DFT results

compound  space group  case  functional  remark  result
F occupying the oxygen site in amorphous 5:1:6 In-Ga-Zn oxide  -  O site originally coordinated by Ga (1.87 Å) and three Zn (2.02, 2.10, 2.14 Å), E$_{F}$ at the CBM, referenced to ½F$_{2}$ and ½O$_{2}$  r2SCAN  a learned potential made the glass; not checked against measurements; one site in one model; may include the glass's own relaxation  energy of formation for charge state +1 -1.59 eV
KNb$_{4}$O$_{5}$F  P4/mmm  r2SCAN-relaxed structure  LAK + Boltzmann transport with a constant mean free path  not checked against measurements  [ρ(B) − ρ(0)]/ρ(0) (orbital, B ⊥ J, mean of three axes, Bλ = 100 T nm) 0.51 %; [ρ(B) − ρ(0)]/ρ(0) (orbital, B ⊥ J, mean of three axes, Bλ = 1000 T nm) 31 %; orbital LMR at B × MFP = 100 T nm (mean of three axes) 0.036 %; orbital LMR at B × MFP = 1000 T nm (mean of three axes) 0.83 %
clean molybdenum (110) surface  -  ordered monolayer of the thiol C2H6S (R-SH → RS* + ½ H2, R = ethyl), 4.77 molecules/nm², 1 per cell  optB88-vdW on rev-vdW-DF2 geometries  not checked against measurements  per-molecule reaction energy ΔE$_{r}$ (from the uncoated surface and gaseous reactant, ΔE$_{r}$ < 0 favorable) -2.53 eV
N$_{2}$O-adsorbed hydroxylated bixbyite In$_{2}$O$_{3}$ (111) surface, 3.4 bridging OH groups/nm²  -  adsorbed as the whole molecule, 0.56 per square nanometre  rev-vdW-DF2//r2SCAN+rVV10  not checked against measurements  E$_{slab}$+ads − E$_{slab}$ − E$_{ads}$,free -0.29 eV
GaN (wurtzite), Mg content 33.3% and Nb content 16.7% of cation sites  -  zero stress, single Ga$_{24}$Mg$_{16}$Nb$_{8}$N$_{48}$ SQS, homogeneous polarization switching via the nonpolar h-BN-like phase  PBEsol  not checked against measurements  polarisation switching barrier 102.5 meV per formula unit; relative energy of the reversed state (initial state = 0, dopants not redistributed) -7.1 meV per formula unit; spontaneous polarization P$_{s}$ (half the switched charge along c) 117.5 μC cm⁻²
amorphous SiO$_{2}$ with free OH at a surface density of 1.4 groups/nm²  -  recoil ejection of H from the surface, H recoil perpendicular to and away from the surface, outermost site, 1 H–O surface bond, cell area 1.45 nm², 0 K  HSE06 on r2SCAN geometries  not checked against measurements; a learned potential made the glass  unrelaxed binding energy of H (cost of removal as a neutral atom, all atoms fixed) 5.39 eV
free-standing (110)-oriented film of polar orthorhombic HfO$_{2}$ (Pmn21, 5 cation layers thick)  -  Miller indices refer to a 3.4 × 5.1 × 3.8 Å cell, 2 O per 47 Å² cell on each surface replaced by 2 F each  r2SCAN+rVV10  not checked against measurements  γ$_{surf}$ (mean of both faces, relative to the crystal and free HF and H2O at 0 K) -0.02 J/m^2; E$_{rel}$ w.r.t. bulk monoclinic P21/c, HF(g) and H$_{2}$O(g) at 0 K 103.6 meV per cation; total energy of the corresponding bulk phase relative to the bulk m-phase (P21/c) 109.9 meV per cation; ΔE per O → 2 F exchange vs. the bare slab (HF in, H$_{2}$O out, negative if favorable) -2.447 eV; absolute vacuum-level difference between the two surfaces 0.00 eV; shift in bulk-based ionization potential from the bare-slab value (averaged over both surfaces) 1.48 eV
2×1-reconstructed Si$_{0.5}$Ge$_{0.5}$(100) surface, one H per dimer atom  -  etch step (*Si)SiF3 + HF(g) → *SiH + SiF4(g) (HF breaking the last Si-Si back bond; once the site has reacted with 2 HF), site with one Si initially bonded to three F (1.58, 1.59, 1.59 Å) and one Si (2.33 Å), cell area 1.22 nm²  ωB97M-V//r2SCAN+rVV10 with a CCSD(T) cluster correction  r2SCAN+rVV10 missed its lab check on barriers; one random arrangement of the alloy  activation barrier relative to the adsorbed state 1.87 eV; energy of the transition state relative to the isolated reactants 1.59 eV; activation energy of the reverse reaction, measured from the adsorbed products 3.45 eV
reaction CH* → C* + H* on Mo/Si-terminated tetragonal MoSi2(110)  -  -  RPBE//rev-vdW-DF2  not checked against measurements  reaction energy at infinite separation of the adsorbed species 0.94 eV
amorphous In-Ga-Zn oxide (In:Ga:Zn = 3:1:2)  -  In atom (bonded to 6 O; 3.66 Å from the defect) at an O vacancy holding one H (charge +1; as H on metal; the missing O was bonded to 1 In, 1 Ga and 2 Zn; nearest metals Zn at 2.0 Å, Zn at 2.0 Å, In at 2.5 Å, Ga at 2.9 Å and Ga at 3.2 Å)  HSE06 on r2SCAN geometries  such values missed their lab check, which had only other elements; a learned potential made the glass  ¹¹⁵In quadrupole coupling C_Q (eQV_zz/h) 295 MHz
silicon–hydrogen bond cleavage by the H$_{2}$F$_{3}$⁻ ion in water for silicon modeled as a Si(SiH$_{3}$)$_{3}$-H cluster  -  3 additional explicit water molecules, 1 M etchant, associative mechanism  PBE0-D3(BJ)/SMD//B3LYP-D4  this method missed its lab check  largest free energy barrier at 25 °C measured from the reactants or any preceding minimum 81.5 kJ mol⁻¹; base-10 logarithm of the per-bond Eyring rate in s⁻¹ at 25 °C and an etchant concentration of 1 mol L⁻¹ -1.5
TiAl  P4/mmm  freestanding 1.83 nm thick membrane with (001) surface orientation, made, 9-atomic-layer film, symmetric Al termination, indexed in the four-atom cell setting  RPBE on rescaled r2SCAN geometries  not checked against measurements  formation energy per atom relative to the bulk compound at 0 K (chemical potential of excess atoms taken from aluminum metal) 0.131 eV/atom; excess energy normalised by nominal surface area (T = 0 K, extra atoms referred to aluminum metal) 1.17 J/m^2
4H-SiC  P63mc  F on C's site next to P on Si's site, 4H polytype, charge +1, spin 1/2, on the hexagonal site of Si and the quasi-cubic site of C, about C1 symmetry, nucleus: Si with 4 C at 1.88 to 1.90 Å, 2.96 Å from the atom with the most spin  r2SCAN on HSE06 geometries  the isotropic part lacks core polarization  A$_{iso}$(²⁹Si) -25.4 MHz; axial spin-dipolar term b of the ²⁹Si A-tensor (A∥ = a$_{iso}$ + 2b) -2.13 MHz
MoOBr$_{4}$ → MoOBr$_{3}$ + Br (gas phase)  -  -  B2GP-PLYP-D3(BJ)//ωB97X-D3(BJ)  not checked against measurements  bond cleavage energy at 0 K 1.61 eV
amorphous InGaZnO$_{4}$  -  O atom (bonded to 2 In and 1 Ga; to 3 In and 1 Ga without the defect; 3.59 Å from the defect) at interstitial H (charge -1; as a hydroxyl; nearest metals Ga at 2.5 Å, Ga at 2.7 Å, In at 2.7 Å, Zn at 2.7 Å and Ga at 2.8 Å)  HSE06 on r2SCAN geometries  such values missed their lab check; a learned potential made the glass; it may ionize in a larger cell; metals trap two of the electrons, and in HSE06 such forms are almost never as stable as charge +1; includes a lasting rearrangement of the glass  ¹⁷O C_Q 5.26 MHz
alpha-Al$_{2}$O$_{3}$  R-3c  vacancy on the O sublattice, defects of charge +2 at 1×10²⁰ cm⁻³, no scattering by free electrons or holes, mean over crystal directions  r2SCAN + T-matrix and Boltzmann transport  this method missed its lab check on dopants that give free carriers; the defect's scattering is probably a little low; a lower structure may have been missed; this charge state may not be the stable one  κ$_{L}$ at 200 K 56.4 W m-1 K-1; κ$_{L}$ at 400 K 23.7 W m-1 K-1; κ$_{L}$ at 600 K 15.7 W m-1 K-1
a-Na$_{2}$Si$_{2}$O$_{5}$  -  reaction Na-O + H2O → Na-OH + H-O of one molecule with one Na-O bond, single typical site, bond length 2.23 Å, first shell of target Na: 5 O, of leaving O: 1 Si and 3 Na, angles to the bond at O: 97°, 97°, 134°  transition-state theory on r2SCAN+rVV10  not checked against measurements; a learned potential made the glass; other bonds change too; the search is unsure in glasses with a metal; the attacked bond doesn't fully break; no tunnelling or back reaction  base-10 logarithm of the per-bond reaction rate in s⁻¹ under equilibrium with the gas phase (p = 1 bar, T = 400 °C) 0.2; base-10 logarithm of the per-bond reaction rate in s⁻¹ under equilibrium with the gas phase (p = 1 bar, T = 900 °C) 2.5
ScNiSi$_{3}$  Cmmm  relaxed using the r2SCAN functional, c the shortest axis and b the longest  LAK + Boltzmann transport with a constant mean free path  not checked against measurements  [ρ(B) − ρ(0)]/ρ(0) (orbital, B ⊥ J, mean of three axes, Bλ = 100 T nm) 2.4 %; [ρ(B) − ρ(0)]/ρ(0) (orbital, B ⊥ J, mean of three axes, Bλ = 1000 T nm) 57 %; orbital LMR at B × MFP = 100 T nm (mean of three axes) 0.90 %; orbital LMR at B × MFP = 1000 T nm (mean of three axes) 17 %
pristine Cu(111)  -  reaction [C5H9O2]* + HfCl4 → Cl* + [C5H9O2]HfCl3* at a full inhibitor layer of pivalic acid (bound by tBuCOOH → C5H9O2* + ½ H2; 3.4 per nm²), simulation cell cross-section 1.48 nm²  r2SCAN+rVV10  -  reacting Hf-O distance at the transition state 1.96 Å; reacting Hf-Cl distance at the transition state 3.30 Å; reacting Cl-Cu distance at the transition state 2.44 Å
amorphous In-Ga-Zn oxide (In:Ga:Zn = 1:1:4)  -  Zn atom (bonded to 4 O at 1.92 to 2.06 Å), defect-free, quenched sample 4  r2SCAN  such values missed their lab check; a learned potential made the glass  QCC C_Q for Zn-67 -19.4 MHz; asymmetry η$_{Q}$ of the quadrupole coupling tensor 0.18
I adsorbed on clean RuAl(110), coverage 8.0 nm⁻²  -  reaction I(g) → I(surface), 1.00 nm^2 surface supercell  rev-vdW-DF2//r2SCAN+rVV10  r2SCAN+rVV10 missed its lab check; r2SCAN+rVV10's magnetism here may be an artefact  average ΔE of reaction over the coverage range from zero to the present coverage -2.77 eV
gas-phase dissociative electron attachment e⁻ + ZrEtCl3 → ZrCl3 + C2H5⁻  -  -  PBE0-D3(BJ)//ωB97X-D3(BJ)  not checked against measurements  minimum energy thermochemically required for the reaction at 0 K 3.14 eV
pristine Ru(0001)  -  reaction [C5H6O2]H* + RuCpEt(CO)2 → [C5H6O2]Ru(C5H5)(CO)2* + C2H6 (RuCpEt(CO)2 = dicarbonyl(cyclopentadienyl)(ethyl)ruthenium) at a full inhibitor layer of acetylacetone (enol) (bound by Hacac → C5H7O2* + ½ H2; 2.5 per nm²), simulation cell cross-section 1.57 nm²  r2SCAN+rVV10  not checked against measurements  apparent barrier (transition state vs. separated reactants) 1.28 eV; activation energy from the adsorbed state 2.09 eV; reaction energy to the adsorbed products, relative to the separated reactants -0.01 eV
bilayer of H-WSTe (Te-W-S from the bottom) on MoSe2 sliding from AbA BaB to AbA CbC stacking  -  stacking order: bottom → top, anions: uppercase, in-plane lattices: strained to match  HSE06-D3(BJ) on r2SCAN+rVV10 geometries  not checked against measurements  change in the vacuum-to-vacuum electric potential difference, top minus bottom 12.7 mV; reversible 2D polarisation P$_{⊥}$ (half the absolute change in perpendicular dipole moment per unit area) 0.056 pC/m